Calculated properties

formula, symmetry, case, functional, remark, result
ligand-exchange equilibrium [Ge(OH)5]⁻ + C6H5NO2 ⇌ [Ge(C6H4NO2)(OH)4]⁻ + H2O in water, -, "ligand, in any protonation state: picolinate", ωB97M-V/SMD//B3LYP-D4 with no outer waters, "not checked against measurements, and ωB97M-V/SMD's mean absolute error on binding constants is 9.3 log units", log K at 25 °C 5.1; standard-state reaction Gibbs free energy (25 °C) -29.3 kJ mol⁻¹
amorphous gallium zinc oxide with an atomic Ga:Zn ratio of 2:1, -, "Ga atom (with a share of the trapped electrons; neighbours O at 1.88 and 2.14 Å; H at 1.61 Å; nearest metal Zn at 2.46 Å; 1.19 Å from the defect) at an O vacancy with one H 2.2 Å away (charge -1; as H on metal; the missing O was bonded to 2 Ga and 1 Zn; the metals nearest to the vacant site are Ga at 1.2 Å, Zn at 1.9 Å, Ga at 2.4 Å, Ga at 2.7 Å and Zn at 3.1 Å)", HSE06 on r²SCAN geometries, "such values missed their lab check; a learned potential made the glass; metals trap two of the electrons; the sign means little, as η is near 1", C_Q (e²qQ/h) of ⁷¹Ga -42.9 MHz; quadrupolar asymmetry parameter η_Q 0.88
interstitial Sn in amorphous Ta2O5, -, "charge +2, mean over cells", DD-PBE0 on r²SCAN geometries, not checked against measurements; a learned potential made the glass, barrier to diffuse 10 Å from its lowest-energy site 2.79 eV
bixbyite In2O3, Ia-3, "Mo on In's site next to a vacancy of In, charge +1, spin 1/2, on the In site with 6 O at a mean 2.18 Å and the In site with 6 O at a mean 2.19 Å, about C1 symmetry, nucleus: Mo with 6 O at 1.75 to 2.20 Å, part of the defect, 5.45 Å from the atom with the most spin", DD-PBE0 on HSE06 geometries, not checked against measurements; this charge is never the stable one, ⁹⁵Mo nuclear quadrupole coupling constant -6.90 MHz
alpha-quartz SiO2, P3221, "Mg on Si's site next to interstitial Na, charge 0, spin 1/2, about C1 symmetry, nucleus: Mg with 4 O at 1.82 to 1.97 Å, part of the defect, 1.97 Å from the atom with the most spin", DFT-HSE06, "the sign means little, as η is near 1", ²⁵Mg nuclear quadrupole coupling constant -19.6 MHz; electric field gradient asymmetry parameter 0.91
PtAl2, Fm-3m, oxygen trapped by the aluminum vacancy, RPBE on rescaled r²SCAN geometries, "not checked against measurements; the lowest interstitial has a host atom off its site, which may take a high barrier to reach; in the undisturbed crystal it would dissolve less, bind to vacancies more strongly and perhaps move faster", base-10 logarithm of the number of vacancies per host atom needed to bind half of the oxygen atoms at 100 °C -4.1; base-10 logarithm of the number of vacancies per host atom needed to bind half of the oxygen atoms at 400 °C -2.1; base-10 logarithm of the number of vacancies per host atom needed to bind half of the oxygen atoms at 800 °C -1.2
Ta(110) with a terrace Cl coverage of 4.9 nm⁻², -, "etch step *TaCl2 + *Cl → TaCl3(g) (the Ta is an adatom, and takes Cl from the terrace), 1.23 nm² cell", r²SCAN+rVV10, -, Bader charge of the reacting Ta atom at the transition state 0.55 e; Bader charge of the reacting Cl atom at the transition state -0.74 e
cation-deficient wurtzite Zn0.67Mg0.33O with 2.08% of cation sites vacant to compensate Al on 4.17% of cation sites, -, "stress-free, one quasi-random Zn29Mg16Al2O48 cell, uniform polarization reversal through the layered hexagonal structure", DFT-PBEsol, -, spontaneous polarization P_s (half the switched charge along c) 82.0 μC/cm2
AlAs (F-43m) with 6.25% of the Al atoms replaced by Be (1.4×10²¹ cm⁻³), -, "periodic array of neutral dopants, at the undoped r2SCAN lattice, no spin-orbit coupling", LAK on r²SCAN geometries, the same calculation in HSE06 missed its lab check, hole optical mass from rigid-band filling of the pure host to the same carrier concentration 0.593 m_e; bare plasma frequency ω_p of the pristine host under rigid-band p-type doping to the same carrier density 1.78 eV
amorphous phase of In-Ga-Zn-O with 2:1:2 cation stoichiometry, -, "O atom (bonded to 2 In and 1 Ga at 1.84 to 2.25 Å), defect-free, quenched sample 5", HSE06 on r²SCAN geometries, such values missed their lab check; a learned potential made the glass, nuclear quadrupole coupling constant C_Q of ¹⁷O 4.81 MHz
IrSi, Pnma, "migration of the S interstitial, on the way S takes a site of Si and pushes that atom out, at the highest saddle for diffusion in three dimensions, S next to 2 Si and 3 Ir", DFT-r2SCAN, -, partial charge on sulfur from Bader analysis -1.02 e; S Bader volume 14.6 Å^3
CHC* → C2* + H* on the Si/Ti-terminated C54-TiSi2(131) surface (lattice parameters a < b < c), -, -, RPBE//rev-vdW-DF2, -, activation energy from the adsorbed reactant 1.00 eV
neighbouring Nb_W + C_S defect pair in a free-standing 2H-WS2 monolayer, -, -, dielectric-dependent range-separated hybrid r²SCAN, such values missed their lab check, double acceptor level (-1/-2) above E_v 2.75 eV; double acceptor level (-1/-2) below E_c 0.18 eV; defect level ε(-1/-2) with respect to the vacuum level -3.69 eV
Ru substituting for Si at the (103)[010] symmetric tilt grain boundary in C11b WSi2, -, "most stable site, one solute atom per 1.00 nm²", DFT-r2SCAN, -, d_min(Ru-Si) at the Ru solute 2.19 angstrom; d_min(Ru-W) at the Ru solute 2.76 angstrom; Ru solute charge from Bader analysis -1.40 e; Voronoi cell volume of the Ru solute 14.1 Å^3
NH2 adsorbed on Mo(321) precovered with 7.2 Br per nm², -, 1.11 nm² cell, RPBE//rev-vdW-DF2, the same calculation in rev-vdW-DF2 missed its lab check on clean surfaces, "E_f (vs. NH3(g), H2(g)) -0.55 eV; ΔE_ads relative to the clean surface (positive = weaker adsorption) 0.76 eV"
"polar orthorhombic (space group No. 29) HfO2 with Mg on 3.12% of cation sites, compensating V_O on 1.56% and uncompensated V_O on 1.56% of O sites", -, "stress-free, one quasi-random Hf31MgO62 cell, single domain, axis 1 the long one and 3 along the polarization as counted from fluorite", DFT-PBEsol, not checked against measurements, e33 -1.29 C/m2; e31 -1.30 C/m2; e32 -1.28 C/m2; e15 -0.20 C/m2; e24 0.69 C/m2
amorphous Ga-Zn oxide (Ga:Zn = 5:1), -, "Zn atom (bonded to 4 O at 1.89 to 2.02 Å), defect-free, quenched sample 5", HSE06 on r²SCAN geometries, such values missed their lab check; a learned potential made the glass, electric quadrupole interaction constant C_Q(⁶⁷Zn) 18.4 MHz
NiSi, Pnma, "freestanding nanowire (growth direction [010], diameter 2.04 nm), 92 atoms per repeat, as Ni46Si46", DFT-r2SCAN, not checked against measurements, energy per atom relative to the bulk crystal at 0 K 0.324 eV atom⁻¹; excess energy normalized by the nominal surface area at 0 K 2.23 J/m2
clean AlN(000-1)-2×2 with Al adatoms, -, "reaction PH3(g) → PH2* + H* (dissociative adsorption; PH2 goes to the Al adatom and H to the N rest atom) at an adatom and the nearest rest atom (bare Al and bare N), 1.00 nm² cell", RPBE//r²SCAN+rVV10, not checked against measurements, adsorption energy before reaction (negative if bound) -0.67 eV; E(product) − E(separated reactants) -2.64 eV
amorphous phase of In-Ga-Zn-O with 2:3:1 cation stoichiometry, -, "O atom (bonded to 3 In and 1 Ga at 2.08 to 2.22 Å), defect-free, quenched sample 7", DFT-r2SCAN, such values missed their lab check; a learned potential made the glass, nuclear quadrupole coupling constant C_Q of ¹⁷O -1.85 MHz; quadrupolar asymmetry parameter η_Q 0.89
rutile (TiO2), -, "complex formed by an interstitial H atom and a Ti vacancy, charge -3, Cs symmetry, local vibrational mode: the 2nd highest of 2, a bend or wag of H across its bond to O", RPBE at r²SCAN's lattice, the perfect host has unstable modes in r2SCAN, harmonic vibrational wavenumber 966 1/cm
paraguanajuatite (Bi2Se3), -, Gd atom occupying a Bi lattice site, r²SCAN+rVV10, -, Bader charge on Gd for defect charge state q = 0 1.85 e
"Al,H-codoped polar orthorhombic ZrO2 (Pca2₁) with Al on 3.12% of cation sites and H on 1.56% of anion sites", -, "stress-free, one quasi-random Zr31AlO63H cell, uniform polarization reversal through the tetragonal structure", DFT-r2SCAN, the same calculation in r2SCAN+rVV10 missed its lab check; real films switch at far lower fields, "intrinsic coercive field from the maximum slope of the switching path, forward 9.0 MV/cm; intrinsic coercive field for backward switching, from the steepest slope of the energy path 6.4 MV/cm"
"GaS multilayer of 4 layers with stacking sequence AbbA, CaaC, AbbA, BaaB", -, "sites lettered from the bottom, anions in capitals", rev-vdW-DF2, not checked against measurements, distance between neighboring atomic planes at the interface of layers 1 and 2 from the bottom 3.133 angstrom; distance between neighboring atomic planes at the interface of layers 2 and 3 from the bottom 3.125 angstrom; distance between neighboring atomic planes at the interface of layers 3 and 4 from the bottom 3.162 angstrom